Crystal & System & Theory & Remark & log10 of the site-normalised net rate (s⁻¹) at 250 °C, parallel reactions not considered & log10 of the site-normalised net rate (s⁻¹) at 400 °C, parallel reactions not considered & log10 of the site-normalised net rate (s⁻¹) at 550 °C, parallel reactions not considered \\
\hline
bare a-HfO$_{2}$ & reaction [C6H5N]H* + MoO2Cl2 → [C6H5N]MoO2Cl* + HCl at a full inhibitor layer of aniline (bound by aniline → C6H6N* + H*; 1.7 per nm²), less one molecule per cell,, 1.19 nm² cell, gas at 10 Pa & transition-state theory on rev-vdW-DF2//r²SCAN+rVV10 & not checked against measurements; one patch of a glass that a learned potential made; the reference layer relaxed to a lower form; with estimated vibrations & 4.2 & 4.2 & 4.1 \\